Ag$_3$Al$_5$ (P2/m), neutral silver on the aluminum site (next to 4 Ag and 8 Al), 32-atom cell, Ag-rich
functional: PET-MAD-S 1.6 (machine-learned potential)
E$_f$: -0.01 eV

Mg$_8$AuAl$_2$ (Immm), neutral gold monovacancy, 44-atom cell, from the pure elements
functional: vdW-DF-cx
remark: doubtful: it includes the strain energy of another functional's geometry
E$_f$: 1.80 eV

TaW3S4Se4 (Imm2), neutral W vacancy (next to 4 S and 2 Se), 24-atom cell, from the pure elements
functional: HSE06+D3(BJ)
remark: doubtful: it includes the strain energy of another functional's geometry
E$_f$: 5.06 eV

NbMo$_3$As$_6$ (Cm), neutral niobium on the molybdenum site (next to 6 As, 3 Mo and 2 Nb), 30-atom cell, from the pure elements
functional: r²SCAN
E$_f$: -0.55 eV

RuIn2BiO8 (Cmmm), neutral O vacancy (next to 1 Bi, 1 In and 1 Ru), 24-atom cell, from the pure elements
functional: r²SCAN+D3(BJ)
remark: doubtful: it includes the strain energy of another functional's geometry
E$_f$: 1.99 eV

V$_3$WAl$_2$C$_2$ (P3m1), neutral tungsten on the aluminum site (next to 6 Al and 6 V), 32-atom cell, from the pure elements
functional: N12
remark: doubtful: it includes the strain energy of another functional's geometry
E$_f$: 1.51 eV

SrCaPt8B2 (P-31m), neutral Pt vacancy (6-fold site), 36-atom cell, from the pure elements
functional: r²SCAN+D3(BJ)
E$_f$: 0.84 eV

Mg$_3$HfPd$_4$ (P4/mmm), neutral hafnium monovacancy, 32-atom cell, from the pure elements
functional: DFT-LDA
remark: doubtful: it includes the strain energy of another functional's geometry
E$_f$: 2.69 eV

Ga4Al4N7As (Cm), neutral O interstitial, 32-atom cell, from the pure elements
functional: SevenNet-l3i5 (machine-learned potential)
E$_f$: -0.90 eV

K$_2$CdSn (Cmcm), neutral cadmium self-interstitial, 32-atom cell, from the pure elements
functional: HSE
remark: doubtful: it includes the strain energy of another functional's geometry
E$_f$: 1.27 eV

Ca$_2$PtAl$_3$ (P6$_3$/mmc), neutral platinum monovacancy, 36-atom cell, from the pure elements
functional: GGA-PBEsol
E$_f$: 4.15 eV

Zr$_2$PtPdGa$_2$ (P-6m2), neutral gallium monovacancy (next to 3 Pt), 36-atom cell, from the pure elements
functional: PET-OMat-S (machine-learned potential)
E$_f$: 2.08 eV

YRh3Sn2 (P6mm), neutral Sn vacancy, 36-atom cell, from the pure elements
functional: r²SCAN
E$_f$: 3.34 eV

IrCuIn$_4$ (P4/mmm), neutral indium on the copper site, 24-atom cell, from the pure elements
functional: GGA-PBEsol
E$_f$: 0.55 eV

TiRuIrSn (I-4m2), neutral ruthenium on the titanium site, 32-atom cell, from the pure elements
functional: GGA-PBEsol
E$_f$: 2.66 eV

Ca$_2$HfZrSb$_4$ (P2/m), neutral calcium monovacancy (site 1 of 2), 32-atom cell, from the pure elements
functional: BLYP
remark: doubtful: it includes the strain energy of another functional's geometry
E$_f$: 2.73 eV